Simulation summary

rev-vdW-DF2 run on pristine (1-102) face of the α polymorph of Al2O3, ordered monolayer of the amine C18H39N (R-NH2 → RNH2*, R = octadecyl), Γ = 4.11 molecules nm⁻², 1/cell (remark: this kind of calculation missed its lab check) finished: monolayer thickness (from the uncoated surface's top atom to the molecules', not counting H) = 17.4 Å
HSE06 on r²SCAN geometries run on amorphous Ga-Zn oxide (Ga:Zn = 1:5), O atom (bonded to 1 Ga and 3 Zn; 3.14 Å from the defect) at an O vacancy (charge 0; the missing O was bonded to 1 Ga and 3 Zn; nearest metals Zn at 1.6 Å, Ga at 1.6 Å, Zn at 2.4 Å, Zn at 2.4 Å and Ga at 3.2 Å) (remark: such values missed their lab check; a learned potential made the glass) finished: quadrupole coupling C_Q of ¹⁷O = 3.94 MHz
ωB97M(2) with measured sublimation enthalpies run on reaction MoCp(CO)2(NO)(g) + 8/3 O3(g) → Mo(s) + 4 CO2(g) + 3 CO(g) + 5/2 H2(g) + 1/2 N2(g) (remark: the same calculation in ωB97M-V missed its lab check) finished: reaction enthalpy at 298 K = -21.78 eV
r²SCAN on r²SCAN+rVV10 geometries run on monoclinic HfO2(-111) fluorinated to 18.3 F atoms/nm², S atom (bonded to 2 H, and to Hf of the surface) of intact adsorbed H2S, adsorbed at an areal density of 0.76/nm² (remark: the surface is metastable, as it has a lower form; a bond of the surface opens) finished: Bader charge of S (ground state) = 0.00 e, Bader charge of S (with the core hole, counting its charge) = -0.05 e, adsorbate's gain of Bader electrons with the core hole (which overstates the charge transfer) = 0.18
r²SCAN with a full core hole run on amorphous oxide of Ga and Zn in the atomic ratio 1:1, O atom (neighbours Ga at 1.83 Å (which has 4 O), Ga at 1.88 Å (4 O), Ga at 2.11 Å (5 O)), melt-quench model no. 7, without defects, 1 eV smearing, energy calibration from the experimental ZnO peak position (remark: not checked against measurements; a learned potential made the glass) finished: peak cross-section of the O K-edge absorption (1st of 2 peaks) = 1.26 Mb, peak cross-section of the O K-edge absorption (2nd of 2 peaks) = 0.60 Mb
PW6B95-D3(BJ)//ωB97X-D3(BJ) run on an intermediate of the gas-phase ligand exchange Rh(EtCp)(CO)2 + AlCl3 → RhCl(CO)2 + Al(EtCp)Cl2, singlet, with both the old and the new bonds (remark: not checked against measurements) finished: enthalpy at 298 K relative to the separated reactants = -31.7 kJ/mol
r²SCAN with semicore states run on amorphous oxide of Ga and Zn in the atomic ratio 5:1, O atom (bonded to 3 Ga at 1.89 to 1.97 Å), quenched structure 4, no defects (remark: such values missed their lab check; a learned potential made the glass; the sign means little, as η is near 1) finished: quadrupole coupling C_Q of ¹⁷O = -4.36 MHz
HISS run on GaN, hydrogen interstitial neighboring manganese at the gallium position (H_i–Mn_Ga), M_tot = 3 μ_B at q = +2, M_tot = 4 μ_B at q = +1 (remark: the pair isn't bound at some charges; the carrier changes its orbital on the way; such barriers missed their lab check, and real ones can be far lower) finished: classical capture barrier from the configuration-coordinate curves (hole capture at charge +1) = 0.08 eV, Marcus capture barrier (hole capture at charge +1) = 0.09 eV
HSE06 on r²SCAN geometries run on amorphous In-Ga-Zn-O (In:Ga:Zn = 2:1:3), Zn atom (bonded to 4 O; 3.78 Å from the defect) at interstitial H (charge -1; as a hydroxyl; nearest metals Zn at 2.1 Å, Zn at 2.3 Å, Zn at 2.4 Å, In at 2.5 Å and In at 2.7 Å) (remark: such values missed their lab check; a learned potential made the glass; the structure isn't a minimum in HSE06; metals trap two of the electrons, and in HSE06 such forms are almost never as stable as charge +1; includes a lasting rearrangement of the glass) finished: quadrupole coupling C_Q of ⁶⁷Zn = 22.5 MHz
HSE run on complex of hydrogen with silicon-site gold close to where Si4O5N2 meets (001)-oriented Si, Si side of interface 1, d = 3.4 Å (remark: one site in one model; not checked against measurements) finished: binding energy (positive if bound) relative to interstitial H 5.5 Å into the Si (Fermi level at the VBM of Si) = 0.81 eV, binding energy (positive if bound) relative to interstitial H 5.5 Å into the Si (Fermi level at mid-gap of Si) = 1.42 eV, binding energy (positive if bound) relative to interstitial H 5.5 Å into the Si (Fermi level at the CBM of Si) = 1.23 eV
HSE run on interstitial O near the interface of Al2O3 on Al0.25Ga0.75N(0001), 0.9 Å into the amorphous Al2O3 from interface 1, the Ga face, (0001), of Al0.25Ga0.75N against Al2O3, bonded to 3 Al at charge +1, bonded to 3 Al at charge -2 (remark: one site in one model; the defect moves or rebonds away from this site; its depth differs with its charge; this method missed its lab check) finished: effective correlation energy U (charge 0) = 1.63 eV
HISS run on beta-Si3N4, silicon-on-nitrogen antisite neighboring magnesium at the silicon position (SiN–MgSi), N site, CN = 3 (Si), d_avg = 1.74 Å, M = 1 μB (q = -2), 0 μB (q = -3) (remark: the pair isn't bound at some charges; such values missed their lab check) finished: relaxation energy (charge -2, from the geometry of charge -3) = 1.26 eV, Huang Rhys factor (charge -2, from the geometry of charge -3) = 29, effective phonon energy (charge -2, along the -2/-3 configuration coordinate) = 38 meV, relaxation energy (charge -3, from the geometry of charge -2) = 1.16 eV, Huang Rhys factor (charge -3, from the geometry of charge -2) = 24, effective phonon energy (charge -3, along the -2/-3 configuration coordinate) = 43 meV
r²SCAN-D4/SMD//B3LYP-D4 with 12 explicit outer waters run on the aqueous equilibrium [WO2(C2H3O2)(OH)(H2O)2] + C2H4O2 ⇌ [WO2(C2H4O2)2(OH)2] + H2O, ligand, in any protonation state: acetate (remark: not checked against measurements, and ωB97M-V/SMD's mean absolute error on binding constants is 2.5 log units) finished: log10 of the equilibrium constant at 25 °C = -4.1
r²SCAN run on beta-Ga2O3 (space group C2/m, no. 12), fluorine at the oxygen position neighboring calcium at the gallium position (FO–CaGa), charge 0, on the O site with 3 Ga at 1.84 to 1.94 Å and the Ga site with 6 O at 1.94 to 2.07 Å, atom: F with 2 Ga at 1.91 to 2.15 Å and 1 Ca at 2.25 Å, part of the defect finished: Bader charge of F (ground state) = -0.80 e
r²SCAN run on Al on Ga's site near the interface of amorphous Al2O3 on amorphous InGaZnO4, 1.1 Å into the amorphous InGaZnO4 from interface 1, at a site bonded to 4 O (remark: one site in one model; the glass itself may hold the carrier; the same calculation in HSE06 missed its lab check) finished: transition level above valence band of amorphous InGaZnO4 (+1/0) = 0.17 eV
TASK on r²SCAN geometries run on AlP (F-43m) with Cd on 6.25% of the Al sites (1.5×10²¹ cm⁻³), periodic array of neutral dopants, at the undoped r2SCAN lattice, no spin-orbit coupling (remark: not checked against measurements) finished: number of free holes per dopant = 1
r²SCAN with HSE06 band edges run on ordered In0.25Al0.75As (space group P-43m, no. 215), phosphorus at the indium position (PIn), ordered phase of the alloy (remark: such peaks were too low in GaN) finished: emission peak if radiative (hole capture at charge 0) = 1.05 eV
optB88-vdW//rev-vdW-DF2 run on ScCp2Cl adsorbed on Al/Sc-terminated Al3Sc(111) precovered with 10.3 H per nm², 2.03 nm² cell (remark: the same calculation in rev-vdW-DF2 missed its lab check on clean surfaces) finished: adsorption energy (negative if bound) = -1.36 eV, change in adsorption energy from the clean surface (positive if weaker) = 0.15 eV
HSE run on C_O + H near the interface of amorphous HfO2 on amorphous InGaZnO4, 6.7 angstroms inside the InGaZnO4 (amorphous) from interface 1 (remark: one site in one model; one charge is only metastable; the glass itself may hold the carrier; the passivant doesn't stay bonded at the defect; includes a wider rearrangement of the stack; an unsure charge correction; its depth differs with its charge; this method missed its lab check) finished: transition level above valence band of amorphous InGaZnO4 (+3/+2) = 3.14 eV
HSE06 on r²SCAN+rVV10 geometries run on polar orthorhombic (Pca21) HfO2 with Sc on 12.5% of the cation sites and Mo on 6.25% of the cation sites, stress-free, one quasi-random Hf26Sc4Mo2O64 cell, lowest unconstrained path found for polarization reversal in 32 formula units (remark: the saddle is unconfirmed) finished: calculated band gap (at the transition state) = 3.5 eV
HSE06 on r²SCAN+rVV10 geometries run on beryllium- and tin-codoped wurtzite AlN, with 12.5% and 12.5% of cation sites occupied, respectively, fully relaxed, one Al36Be6Sn6N48 SQS, uniform switching through the layered hexagonal (P6_3/mmc) structure finished: calculated band gap (at the transition state) = 2.6 eV
r²SCAN with semicore states run on amorphous In-Ga-Zn-O (In:Ga:Zn = 3:2:1), In atom (bonded to 5 O at 2.10 to 2.31 Å), quenched structure 5, no defects (remark: such values missed their lab check, which had only other elements; a learned potential made the glass) finished: quadrupole coupling C_Q of ¹¹⁵In = -188 MHz
ωB97X-D3(BJ) run on gas-phase abstraction Ti(N(CH3)2)2Cl2 + H → Ti(CH3NCH2)(N(CH3)2)Cl2 + H2 finished: reaction entropy at 298 K and 1 bar = 24.8 J/(mol K), zero-point contribution to the reaction enthalpy = -4.8 kJ/mol
r²SCAN run on P substituting for In near the interface of Al2O3 with In-terminated InP(001), 0.4 Å into the InP from interface 1, the upper cation-terminated (001) face of InP against Al2O3, at a site bonded to 3 O + 2 P, Fermi level at the VBM of InP, against black P and tetragonal In (remark: one site in one model; a charge may be bound only by the small cell; not checked against measurements) finished: formation energy (charge 0) = 2.14 eV